hexagonal InN(112̄0) surface, film thickness 7.0 Å by LDA → mean distance to the closest neighbouring atom 2.073 Å, film thickness (nucleus to nucleus) 5.305 Å, minimum distance between any two atoms 2.037 Å
OsCa₂H₆ [Fm3̄m] by HSE06 → calculated Eg 4.1 eV
W₃Ti(100) surface [C2/m], film thickness 4.5 Å by LDA → DOS near EF (about ±0.2 eV) 1.440 states/eV per atom
InSc₂GdO₆ [P3̄m1] by r2SCAN (remark: doubtful: it includes the strain energy of another functional's geometry) → E_form -3.2 eV per atom
FeTeS(100) surface [Pmn2₁], film thickness 9.0 Å by AM05 (remark: doubtful) → surface energy per unit area 1.1 J/m2
Co₆MgSi₆ [P6/mmm] by PET-OMat-S (machine-learned potential) → E_form -0.4 eV per atom
ordered GeS₀.₂₅Te₀.₇₅ [Pm], neutral point defect Te_Ge (site 4 of 4), periodic cell with 32 atoms by r2SCAN → greatest distance moved by any host atom 0.589 Å
CdMgCa₂N₂I₂ [Cmm2] by PBEsol → V/N 25 Å³/atom
GaInNSb(112̄0) surface [P3m1], film thickness 7.8 Å by LDA (remark: doubtful: it includes the strain energy of another functional's geometry) → surface energy per unit area 0.3 J/m2
Al₄InP₃As₂ [Cm] by PET-OMat-S (machine-learned potential) → Voigt–Reuss–Hill shear modulus 40.01 GPa, Hill Young's modulus EH 101.1 GPa, Poisson's ratio (Voigt–Reuss–Hill average) 0.263, Vickers hardness (empirical model) 6.042 GPa, aggregate compressional wave velocity VP 6.061 km/s, transverse sound velocity vt of the polycrystalline aggregate 3.438 km/s
ordered Sn₀.₆Si₀.₁Ge₀.₃ [Pm] by r2SCAN → E_form 0.1 eV per atom
Sn₂CuNi₃(112̄0) surface [P6̄m2], film thickness 8.6 Å by PBE → mean distance to the closest neighbouring atom 2.531 Å, film thickness (nucleus to nucleus) 8.492 Å, minimum distance between any two atoms 2.478 Å